Calculated properties

| Formula | Symmetry | Case | Method | Computed band gap [eV] | expt. |
|---|---|---|---|---|---|
| monoclinic La₂LiNbO₆ | P2₁/c | +0.5% biaxial strain parallel to (001) | WC | 3.4 | - |
| trigonal Al₂NP | P3m1 | +1% biaxial strain parallel to (0001) | BLYP | 0.2 | - |
| monoclinic CaNbO₆Sb | Cm | - | DFT (PBEsol) | 2.9 | - |
| trigonal Cd₃MgS₃Se | P3m1 | under 3 GPa | HSE03 | 1.9 | - |
| Bi2S3 | R-3c | - | LC-ωPBE | 5.9 | Bi2S3 (orthorhombic, Pnma): band gap 1.25 eV |
| tetragonal GePd₃ | I4/mcm | - | WC | 0.0 | - |
| CaGe3S4 | Pm | -2.4% biaxial strain in the (010) plane | evGW0@r2SCAN | 0.9 | - |
| GeSi7 | P-4m2 | -4.5% uniaxial strain along [001] | TASK | 0.2 | - |
| tetragonal Al₂HfZn | P4/mmm | - | SG4 | 0.0 | - |
| tetragonal FH₂MgRb | P4/mmm | under uniaxial strain of +0.75% in the [110] direction | WC | 2.5 | - |
| orthorhombic B₂O₄Sr | Cccm | lattice parameters set to CaB₂O₄ values | B3LYP | 7.7 | - |
| cubic CaMg₃ | Fm-3m | - | HSE06 hybrid DFT | 0.0 | - |